First-principles data

Crystal, Symmetry, System, Method, Energy of formation [eV/atom], experiment
Cs3RbCdCr3Br12, R-3, -, r2SCAN+rVV10, -1.45, -
AgTaSb2Te6, P-1, -, r2SCAN+rVV10, -0.16, -
Y2ScZrO5N, P-6m2, -, r²SCAN, -3.48, -
Ca7La2SmLuO9, Cmmm, -, r2SCAN0, -2.83, -
Ga5Ge2, Pnma, no spin, r²SCAN, 0.03, -
SrLaCuN2, Cmce, -, r²SCAN, -0.96, -
ZnZrO3, R3c, -, r²SCAN, -2.81, -
SrCaMoO5, P-1, -, r²SCAN, -2.82, -
CaAg2VO4, P-1, -, r2SCAN+U, -1.99, -
RbBeSb, P4/nmm, -, r²SCAN, -0.23, -
FePO4 (iron phosphate), C222_1, -, r²SCAN, -2.09, "FePO4 (heterosite, Pnma): formation enthalpy -299.6 kcal/mol"
MnGaSi, P4/mmm, -, r²SCAN, -0.15, -
Sc15Si20Bi6, P-62m, no spin, r2SCAN+rVV10, -0.59, -
InSb2Se3, P-3m1, -, r2SCAN+rVV10, -0.38, -
CoRh3O6, R3, -, r²SCAN, -0.98, -
TaN2 (tantalum dinitride), P-6m2, -, r²SCAN, -0.56, -
PtRh2Se5, C2/m, -, r2SCAN+rVV10, -0.47, -
Ti4CoC4, P4/nmm, -, PBEsol, -0.77, -
SnGeSiS6, P-1, -, r2SCAN+rVV10, -0.49, -
Sc6Mn3Ni6Ir2Ga, P-3m1, -, r²SCAN, -0.56, -
Mo3N4, P2_1/c, -, r²SCAN, -0.55, -
AuTaWTe5, C2/m, -, r2SCAN+rVV10, -0.13, -
TiNb2O6, P321, -, r²SCAN, -2.92, -
ordered Sr0.6Ca0.4O, Immm, -, r²SCAN, -3.04, -
NaMnRuF6, P4_2nm, -, r2SCANh, -2.58, -
Ca2Gd2O5, Pbam, -, r²SCAN, -3.43, -
CoPdSn, P4/nmm, no spin, r²SCAN, 0.03, -
GeTaS4, C2/m, -, r2SCAN+rVV10, -0.72, -
SiTe3, Cc, -, r2SCAN+rVV10, -0.05, -
BiSb2S5, C2/m, -, r2SCAN+rVV10, -0.28, -
V2W2Cl9, P1, -, r²SCAN, -1.18, -
Cu3NiS5, Cmcm, -, r2SCAN+rVV10, -0.29, -